1. an isolated pair of neutral Ti and I atoms, lowest electronic state found, relative to the separate atoms: scalar-relativistic r²SCAN (remark: not checked against measurements) interatomic potential energy U(r) at r = 0.6 Å 1074.2 eV, interatomic potential energy U(r) at r = 0.7 Å 633.7 eV, interatomic potential energy U(r) at r = 0.8 Å 401.4 eV, interatomic potential energy U(r) at r = 0.9 Å 266.8 eV
2. W at the Mo/TaN coincidence phase boundary, (110) plane of Mo against the Ta-terminated (0001) plane of WC-type TaN, one solute atom per 1.05 nm², matched at 15:14 surface cells, rotated by 0.4°, TaN strained by 1.4% and -0.7%: PBEsol (remark: the same calculation in r2SCAN missed its lab check; an idealized interface, with no sites tried inside the TaN) solute-induced change in the work of separation per solute atom in the Rice-Wang model, solute on the Mo side after fracture (negative = embrittling) 0.02 eV
3. heterogeneous reaction RhH(CO)4(gas) + 2 O2(gas) → Rh(solid) + 4 CO2(gas) + 1/2 H2(gas): CCSD(T) with measured sublimation enthalpies ΔH_298K for the reaction -10.59 eV
4. gaseous MnCl(CO)4, name: tetracarbonylchloromanganese: ωB97X-D3(BJ) zero-point energy 0.968 eV
5. aqueous reaction H2O + Sc(OH)2(OSc(OH)2(H2O))(H2O) → Sc(OH)3(H2O) + Sc(OH)3(H2O), undissociated molecules at 1 mol/L in pure water, no explicit solvent: DLPNO-CCSD(T)/CBS//B3LYP-D4 plus ωB97M-V/SMD solvation (remark: checked against only a few measurements) ΔG at 25 °C 38.1 kJ/mol
6. the gas-phase reaction Ir(allyl)(C2H4)2 + NH3 → Ir(NH2)(C2H4)2 + propene: transition-state theory on ωB97M(2)//PBE0-D3(BJ) (remark: not checked against measurements; the saddle lies below the separated products; the barrier from the reactants' complex may be much higher) lg(k′/s⁻¹) at 200 °C and 100 Pa coreactant partial pressure, pseudo-first-order -11.4, lg(k′/s⁻¹) at 300 °C and 100 Pa coreactant partial pressure, pseudo-first-order -9.2, lg(k′/s⁻¹) at 400 °C and 100 Pa coreactant partial pressure, pseudo-first-order -7.5
7. fluorine substituting for oxygen in amorphous InGaZnO4 with a low density of 4.75 g/cm³, at an O site originally bonded to Ga at 1.86 Å, Zn at 1.96 Å, Zn at 2.00 Å, Zn at 2.07 Å, Fermi level at the conduction band minimum, against ½F2 and ½O2: HSE06 (remark: a learned potential made the glass; not checked against measurements; one site in one model) energy required to form the defect in charge state +1 -0.20 eV, energy required to form the defect in charge state -1 0.62 eV
8. clean (100) surface of TiN, reaction Mo(cht)(CO)3 → Mo(cht)(CO)2* + CO* (Mo(cht)(CO)3 = tricarbonyl(cycloheptatriene)molybdenum) at a full inhibitor layer of acetic acid (bound by AcOH → C2H3O2* + ½ H2; 5.6 per nm²), less one molecule per cell,, 1.78 nm² cell, gas at 10 Pa: transition-state theory on rev-vdW-DF2//r²SCAN+rVV10 (remark: not checked against measurements; a higher saddle may lie on the way; from a constrained structure, not a true saddle; its electronic state is in doubt; with estimated vibrations) Ea(from adsorbed state, 250 °C) in the Arrhenius rate law 1.07 eV, log10 of the first-order rate constant for reaction of the adsorbed species, in s⁻¹, at 250 °C 2.7, log10 of the reverse rate constant in s⁻¹ at 250 °C 11.5, log₁₀ of the forward reaction rate per surface site (s⁻¹) at 250 °C, back reaction ignored -4.8
9. gaseous HfF(OH)3: PBE0-D3(BJ) r(Hf-F) between the central atom and the ligand 1.912 angstrom, r(Hf-O) between the central atom and the ligand 1.916 angstrom, IAO net atomic charge on the central hafnium atom 1.73 e, central-atom Hf charge from Bader charge analysis 2.75 e
10. Ge(100)(2×1) with two H atoms per dimer (one on each Ge), etch step (*Ge)2(*GeH)GeH + HBr(g) → (*Ge)2GeHBr + *GeH2 (HBr breaking the Ge-Ge dimer bond), 1.28 nm² cell: r²SCAN+rVV10 Ge-Br distance at the transition state (a bond that the reaction forms) 3.37 Å, Ge-H distance at the transition state (a bond that the reaction forms) 1.79 Å, scissile Br–H bond length in the transition structure 2.10 angstrom, TS bond distance of the Ge–Ge bond cleaved in the reaction 3.08 angstrom, lower bound on the magnitude of the TS imaginary frequency 544 1/cm
11. Ta(CH3)4Cl* → Ta(CH3)3Cl* + CH3* on Al-terminated Al3Ta(110): optB88-vdW//rev-vdW-DF2 (remark: the same calculation in rev-vdW-DF2 missed its lab check; the barrier may be too low, as DFT didn't follow the whole path) forward activation barrier from the adsorbed reactant 0.03 eV
12. Al7BN8 [Cm], W atom occupying an Al lattice site, an ordered alloy, on the 4b site with 4 N neighbours at a mean 1.90 Å: r2SCAN (remark: the spin is unsure) m_loc(W), q = -1, PAW-sphere projection 1.36 Bohr magnetons
13. OH⁻ attack on a Si(GeH3)(OH)2-GeH3 cluster representing SiGe with Si–Ge bond rupture in aqueous medium, 3 further explicit waters, etchant at 1 mol/L, associative path: ωB97M-V/SMD//B3LYP-D4 (remark: this method missed its lab check) ΔE_elec of the reactant complex vs. separated reactants -89.9 kJ/mol, electronic energy of the Si–O bond-forming first transition state with respect to the separated reactants -40.0 kJ/mol, ΔE_elec of the first intermediate (adduct) vs. separated reactants -81.7 kJ/mol, Eel(TS2, Si–Ge cleavage) − Eel(separated reactants) -79.2 kJ/mol, electronic energy of IM2 (bond cleaved, new group attached to the centre) with respect to the isolated reactants -113.3 kJ/mol, electronic energy of the hydrogen-transfer transition state (TS3) referenced to the infinitely separated reactants -87.3 kJ/mol
14. amorphous SiO2 with 4.1 Si-CH3 groups/nm², I atom (in HfI3; bonded to Hf; one of 3 alike) of reacted HfI4 (split into HfI3 (on O) and I (on Si)), coverage 0.69 per nm²: r²SCAN ΔSCF on r²SCAN+rVV10 geometries (remark: its lab check passed, but had no case like this; one small patch, and a learned potential made the glass; other products may be lower) I 3d5/2 XPS binding energy referred to the vacuum level of the surface before adsorption and calibrated to a single measured peak 625.05 eV
15. the reaction HCl* → Cl* + H* on Mo(110) precovered with 5.3 Cl per nm², 1.12 nm² cell: harmonic transition-state theory on optB88-vdW//rev-vdW-DF2 (remark: the same calculation in rev-vdW-DF2 missed its lab check on clean surfaces' barriers; any barrier to entering the layer is left out; the saddle is mainly another motion than the bond's breaking) log10 of the probability of reaction per impinging gas molecule at 300 °C, provided the layer does not block it -0.9
16. gas-phase bond cleavage in SbHCl2⁻ yielding SbCl2 + H⁻: ωB97M-V//ωB97X-D3(BJ) (remark: not checked against measurements) energy of dissociation at 0 K 3.64 eV